formula & space group & method & remark & bulk over shear modulus & longitudinal sound speed [km/s] & transverse sound speed [km/s] & mean sound speed [km/s] & Debye temperature [K] & minimum lattice thermal conductivity [W/(m K)] \\
\hline
MgNi9Sb2 (magnesium nickel antimonide) & P4/mmm & r2SCAN meta-GGA & metallic, and in good metals electrons carry most of the heat & 2.03 & 5.65 & 3.08 & 3.44 & 444 & 1.2 \\